Ru$_{2}$Rh (space group C2/m, monoclinic)
functional: r2SCAN meta-GGA
ε$_{2}$ at 3 eV excluding the intraband (Drude) term: 32
ε$_{2}$ at 5 eV excluding the intraband (Drude) term: 7.1